Relaxed structures from a DFT study of O on N's site next to O on N's site in BN (P63/mmc); at the measured lattice

They can include metastable forms, forms that only their symmetry keeps from distorting, and reference structures, such as a clean host or a free molecule. Many lattices were held, and may come from another functional. Learned potentials proposed many of the starting structures, and made any amorphous part.

A supercell with the defect (84 B, 82 N and 2 O atoms), relaxed in r2SCAN:
168
Lattice="-8.764 6.5056 -6.661 -8.764 6.5056 6.661 8.764 6.5056 -6.661" pbc="T T T"
B -1.375 12.198 -11.971
N -1.237 13.647 -11.802
N -6.264 16.623 -8.369
B -6.266 9.393 -8.315
B -3.761 9.394 -8.306
B -1.256 9.395 -8.319
B 1.247 9.395 -8.318
B 3.752 9.395 -8.319
N -5.014 10.117 -8.306
N -2.509 10.117 -8.317
N -0.005 10.118 -8.315
N 2.5 10.118 -8.307
B -5.014 11.563 -8.313
B -2.508 11.563 -8.323
B -0.004 11.562 -8.316
N -6.265 12.286 -8.317
N -3.761 12.286 -8.322
N -1.256 12.285 -8.327
B -6.266 13.732 -8.334
B -3.761 13.731 -8.331
B -1.256 13.73 -8.328
N -5.013 14.454 -8.336
N -2.508 14.454 -8.335
B -5.014 15.9 -8.343
O -9.272 17.786 -5.926
B -8.289 17.375 -5.076
N -3.682 5.087 -4.968
N -1.224 5.073 -5.016
N 1.249 5.058 -4.997
B -2.455 5.814 -5
B 0.014 5.795 -5.01
B 2.49 5.78 -4.972
N 0.009 7.24 -5.013
N 2.504 7.223 -4.991
N 5.008 7.203 -4.994
N -2.482 7.26 -5
B -8.744 7.886 -5.002
B 3.759 7.936 -4.998
B 6.277 7.905 -5.039
B -3.73 7.997 -4.972
B -1.237 7.975 -5.015
B 1.258 7.955 -5.009
N -8.757 9.359 -5.006
N -6.263 9.413 -4.96
N -3.756 9.439 -4.998
N -1.25 9.417 -5.023
N 1.253 9.397 -5.021
N 3.759 9.379 -5.011
B -10.004 10.1 -5.013
B -7.521 10.131 -4.983
B -2.502 10.148 -5.02
B 0.002 10.128 -5.024
B 2.505 10.107 -5.016
B -5.019 10.157 -4.989
N -10.014 11.565 -4.995
N -7.533 11.6 -4.996
N -5.035 11.611 -5.008
N -2.514 11.589 -5.03
N -0.007 11.57 -5.032
B -8.779 12.34 -4.988
B -3.769 12.313 -5.023
B -1.258 12.299 -5.031
B -6.292 12.354 -5.004
N -1.259 13.742 -5.03
N -8.799 13.819 -4.961
N -6.305 13.823 -5.012
N -3.766 13.756 -5.025
B -5.013 14.49 -5.008
B -2.505 14.47 -5.023
B -7.562 14.614 -5.012
N -4.956 15.928 -4.96
N -7.49 16.1 -5.019
N 3.723 5.043 -4.928
N 6.192 5.011 -4.911
B -4.896 5.835 -4.866
B 4.967 5.759 -4.923
N -4.966 7.271 -4.902
B -6.243 7.958 -4.89
B -10.091 14.464 -4.864
B -6.164 16.674 -4.881
N -7.48 7.184 -4.824
N -6.093 5.103 -4.722
B -7.364 5.733 -4.661
O -10.192 15.83 -4.692
N -0.002 10.114 -1.811
B -2.507 11.564 -1.757
B -0.007 11.56 -1.778
N -1.26 12.289 -1.81
B -2.508 2.889 -1.679
B -0.005 2.887 -1.679
N -3.76 3.612 -1.655
N -1.256 3.612 -1.671
N 1.247 3.611 -1.659
B -1.256 5.057 -1.657
B 1.247 5.057 -1.657
N -0.004 5.781 -1.66
B -2.507 7.228 -1.654
B -0.004 7.227 -1.679
N -8.768 7.949 -1.659
N 1.248 7.949 -1.695
N -1.256 7.951 -1.682
B -11.272 9.394 -1.67
B -8.768 9.394 -1.662
B -6.264 9.395 -1.653
B -3.758 9.396 -1.677
B -1.252 9.397 -1.74
B 1.245 9.395 -1.738
N -12.525 10.117 -1.669
N -10.02 10.117 -1.667
N -7.516 10.118 -1.66
N -5.012 10.118 -1.666
N -2.507 10.118 -1.724
B -15.031 11.562 -1.706
B -12.526 11.562 -1.662
B -10.021 11.563 -1.662
B -7.516 11.563 -1.665
B -5.012 11.564 -1.683
N -13.778 12.285 -1.667
N -11.273 12.286 -1.655
N -8.769 12.286 -1.664
N -6.265 12.286 -1.671
N -3.761 12.287 -1.713
B -13.778 13.73 -1.656
B -8.768 13.732 -1.662
B -6.265 13.732 -1.671
B -3.761 13.732 -1.704
B -1.257 13.73 -1.75
N -15.03 14.453 -1.664
N -10.021 14.454 -1.657
N -7.517 14.455 -1.665
N -5.013 14.455 -1.677
N -2.509 14.455 -1.714
B -6.263 5.057 -1.632
B -3.759 5.058 -1.636
N -7.515 5.781 -1.636
N -5.011 5.781 -1.62
N -2.507 5.781 -1.644
B -7.516 7.227 -1.642
B -5.011 7.227 -1.63
N -6.263 7.95 -1.636
N -3.759 7.95 -1.646
B -11.273 13.731 -1.65
N -12.525 14.454 -1.644
N -2.489 2.856 1.648
N -6.268 5.044 1.648
B -7.519 5.775 1.641
N -7.527 7.219 1.646
B -8.772 7.952 1.641
N -11.245 9.409 1.649
N -8.765 9.397 1.645
B -10 10.132 1.645
B -3.748 3.583 1.655
N -3.762 5.029 1.662
B -5.018 5.755 1.663
B -2.517 5.757 1.676
N -5.037 7.199 1.68
N -2.545 7.2 1.719
B -6.282 7.935 1.666
B -3.799 7.917 1.72
N -6.286 9.381 1.675
N -3.818 9.361 1.743
B -12.474 10.147 1.686
B -7.523 10.118 1.661
B -5.05 10.103 1.714
B -2.581 10.064 1.814
N -7.518 5.779 4.924
N -8.769 7.948 4.949
B -7.518 7.222 4.956
